{"formula": "SrPdPt2Ge2", "sg": "#164", "xc": "r2SCAN", "resistivity times mean free path along worst axis [×10⁻¹⁶ Ω m²]": 70.0}
{"formula": "V4MoCr3", "sg": "Pmmm", "xc": "r2SCAN", "reflectance (450 nm) [%]": 57, "reflectance (550 nm) [%]": 56, "reflectance (633 nm) [%]": 55, "reflectance (650 nm) [%]": 55}
{"formula": "AgTi2S4", "sg": "C2/m", "xc": "HSE06", "sizes of the largest moments within atomic spheres (Ti) [μB]": 0.55}
{"formula": "FrReBr6", "sg": "#15", "xc": "r2SCAN+rVV10", "field gradient Vzz (Fr) [×10²¹ V/m²]": -3.77, "field gradient's asymmetry (Fr)": 0.01, "field gradient Vzz (Re) [×10²¹ V/m²]": 8.63, "field gradient's asymmetry (Re)": 0.51, "quadrupole coupling size (Re) [MHz]": 405, "highest NQR line (Re) [MHz]": 116}